DFT results

Calculations on the recoil ejection of HfCl2 from the surface of reconstruction of clean monoclinic HfO₂(001) in which 2 Cl were then put in place of O at 2.8 per nm² (single trajectory, E_recoil = 11.56 eV, HfCl₂ with its bridging ligands kicked collectively along the outward normal, 3 Hf–O + 2 Cl–Hf bonds to the surface, Hf depth 2.27 Å below the top atom, cell area 1.06 nm², 0 K) with r2SCAN molecular dynamics (remark: may be off, as the trajectory didn't conserve energy well) yield an emission angle θ with respect to the surface normal as the HfCl₂O comes clear of 52 °, an E∥ of HfCl₂O as it clears the surface of 0.94 eV, a rotational and vibrational kinetic energy of HfCl₂O on leaving the surface of 0.62 eV, an Ek(slab) when the HfCl₂O gets clear of the surface of 1.41 eV and a displacement of the most displaced slab atom as the departing HfCl₂O clears the surface of 0.80 Å.
With r2SCAN molecular dynamics, we obtain for the recoil ejection of F from the surface of Si(110) with an on-top H monolayer (one per top Si) plus an additional 1.6 HF per nm² (outermost F atom with 1 F-Si bond to the surface, 5.33 eV recoil along the outward surface normal, 1.25 nm² cell, 0 K, single trajectory) (remark: may be off, as the trajectory didn't conserve energy well) an emission angle θ with respect to the surface normal as the F₂(SiH) comes clear of 32 °, an E∥ of F₂(SiH) as it clears the surface of 0.13 eV, a rotational and vibrational kinetic energy of F₂(SiH) on leaving the surface of 1.23 eV, an Ek(slab) when the F₂(SiH) gets clear of the surface of 0.36 eV and a displacement of the most displaced slab atom as the departing F₂(SiH) clears the surface of 1.74 Å.
Calculations on the recoil ejection of Si(NH3) from the surface of β-Si₃N₄(0001) surface with NH₂ and NH densities of 6.0 and 6.0 nm⁻², then with 0.7 nm⁻² of HCl added (single trajectory, recoil energy 33.18 eV, whole Si(NH₃) group kicked along the outward surface normal, 3 Si–N bonds to the surface, group's Si atom 2.70 Å below the topmost atom, 1.50 nm² cell, 0 K) with r2SCAN molecular dynamics yield an exit angle relative to the surface normal as the silicon breaks free of 21 °, an E_kin,∥(Si) on clearing the surface of 0.28 eV, a slab KE as Si clears the surface of 2.74 eV and a displacement of the most displaced slab atom as the silicon atom clears the surface of 0.90 Å.
Calculations on the recoil ejection of WH from the surface of initially bare W(110), then modified (added H: 28.3 per nm²) (kick along the outward normal to the group WH as a whole, which has 10 W-W and 4 W-H bonds to the surface and whose W lies 1.73 Å below the highest atom, 0.85 nm² cell at 0 K, one trajectory after a recoil of 11.28 eV) with r2SCAN molecular dynamics yield an emission angle θ with respect to the surface normal as the WH₄ comes clear of 46 °, an E∥ of WH₄ as it clears the surface of 0.32 eV, a rotational and vibrational kinetic energy of WH₄ on leaving the surface of 0.40 eV, an Ek(slab) when the WH₄ gets clear of the surface of 2.05 eV and a displacement of the most displaced slab atom as the departing WH₄ clears the surface of 3.20 Å.
Calculations on the recoil ejection of AlF from the surface of reconstructed amorphous Al₂O₃ with OH, then OH replaced by F at 5.4 per nm² (single trajectory, E_recoil = 21.57 eV, AlF with its bridging ligands kicked collectively along the outward normal, 3 Al–O + 1 F–Al bonds to the surface, Al depth 2.24 Å below the top atom, cell area 1.11 nm², 0 K) with r2SCAN molecular dynamics (remark: a learned potential made the glass) yield an emission angle θ with respect to the surface normal as the AlFO comes clear of 52 °, an E∥ of AlFO as it clears the surface of 0.76 eV, a rotational and vibrational kinetic energy of AlFO on leaving the surface of 2.67 eV, an Ek(slab) when the AlFO gets clear of the surface of 3.68 eV and a displacement of the most displaced slab atom as the departing AlFO clears the surface of 0.71 Å.